SrNi2Si [Pmmn], neutral Ni vacancy, 32-atom cell | MGGAC | density of states within about 0.4 eV of the Fermi energy: 0.461 states/eV per atom
NbNi5 [F-43m], V substituting for Nb, 1 in 4 | PBEsol | density of states within about 0.4 eV of the Fermi energy: 1.008 states/eV per atom
AlCo₂Ge₂ [P-3m1], neutral Nᵢ center, simulation box of 30 atoms | r2SCAN (remark: doubtful: the average over energy may be far from the value at the Fermi level itself, and can even change the other way) | density of states within about 0.4 eV of the Fermi energy: 0.341 states/eV per atom
hP12-WB2 [P63/mmc], Sn substituting for W, 1 in 16 | r2SCAN+rVV10 | density of states within about 0.4 eV of the Fermi energy: 0.272 states/eV per atom
ScZr4Ni5Sn5 [R3m], neutral Sn vacancy (site 3 of 5), 45-atom cell | r2SCAN+rVV10 (remark: doubtful: the average over energy may be far from the value at the Fermi level itself, and can even change the other way) | density of states within about 0.4 eV of the Fermi energy: 0.401 states/eV per atom
WV₂ [Fd-3m], Fe_W center, 12.5% Fe-doped | HSE06 | density of states within about 0.4 eV of the Fermi energy: 0.359 states/eV per atom | spin polarization near the Fermi level: 17.84 % | net spin magnetization integrated over the cell: 5.402 Bohr magnetons | highest spin magnetic moment among all atomic sites: 3.636 Bohr magnetons
InAg₃ [C2/m], neutral Vac_Ag center (site 1 of 3), simulation box of 32 atoms | HISS | density of states within about 0.4 eV of the Fermi energy: 0.273 states/eV per atom
Ni3In7 [Im-3m], neutral In vacancy (7-fold site), 40-atom cell | HSE06 | density of states within about 0.4 eV of the Fermi energy: 0.275 states/eV per atom
MoZr₂Hf₂C₅ [R3m], neutral Mo_Zr center (site 2 of 2), simulation box of 30 atoms | r2SCAN+D3(BJ)-ATM | density of states within about 0.4 eV of the Fermi energy: 0.264 states/eV per atom
ZnCa₂NAs [P4/mmm], P_As center, 25% P-doped | vdW-DF-cx | density of states within about 0.4 eV of the Fermi energy: 0.111 states/eV per atom
cubic titanium trialuminide | LDA | density of states within about 0.4 eV of the Fermi energy: 0.574 states/eV per atom
Heusler FeCo₂Si, Zr_Co center, on 1 of 16 sublattice sites | HSE06 | density of states within about 0.4 eV of the Fermi energy: 0.213 states/eV per atom | spin polarization near the Fermi level: 26.34 % | net spin magnetization integrated over the cell: 43 Bohr magnetons | highest spin magnetic moment among all atomic sites: 3.312 Bohr magnetons
NbTa₂CN₂ [P3m1], Zr_Nb center, on 1 of 4 sublattice sites | r2SCAN | density of states within about 0.4 eV of the Fermi energy: 0.430 states/eV per atom
PdAu2Cu4Sn5 [P3m1], Ni substituting for Cu (site 1 of 4), 1 in 12 | r2SCAN | density of states within about 0.4 eV of the Fermi energy: 0.400 states/eV per atom
Pt₄MnLa₂Si₃ [P-4m2], neutral Vac_La center, simulation box of 30 atoms | PBEsol (remark: not the ground state) | density of states within about 0.4 eV of the Fermi energy: 0.628 states/eV per atom | spin polarization near the Fermi level: -4.58 % | net spin magnetization integrated over the cell: 11.12 Bohr magnetons | highest spin magnetic moment among all atomic sites: 3.563 Bohr magnetons
Ni₃Pd₃PtFe [P-4m2], Ga_Ni center (next to 4 Ni, 4 Pd and 4 Pt), on 1 of 12 sublattice sites | BEEF-vdW | density of states within about 0.4 eV of the Fermi energy: 1.116 states/eV per atom | spin polarization near the Fermi level: -49.35 % | net spin magnetization integrated over the cell: 22.99 Bohr magnetons | highest spin magnetic moment among all atomic sites: 3.091 Bohr magnetons